Simulation summary

A Ga atom (with a share of the trapped electrons; neighbours O at 1.88, 1.91 and 1.93 Å; nearest metal In at 2.62 Å; 3.0 Å from the defect) at interstitial H (charge -1; as a hydroxyl; nearest metals Ga at 2.6 Å, Ga at 2.7 Å, Zn at 2.8 Å, In at 2.9 Å and In at 3.0 Å) in InGaZnO4 (amorphous, low density, 5.53 g/cm³) was studied in r2SCAN (remark: a learned potential made the glass; metals trap two of the electrons, and in HSE06 such forms are almost never as stable as charge +1; includes a lasting rearrangement of the glass), where its gain of s electrons in the atom's sphere (relative to the same atom without the defect) equals 0.08.